At the rev-vdW-DF2 level, CHC(CH)O adsorbed on the Ru (10-15) facet shows a d_min(C–Ru), adsorbate C to surface Ru of 2.05 Å, a d_min(O–Ru), adsorbate O to surface Ru of 2.10 Å, a length of the C–H bond in the adsorbed state of 1.10 Å, a C–C bond length in the adsorbate of 1.46 Å and a length of the C–O bond in the adsorbed state of 1.32 Å.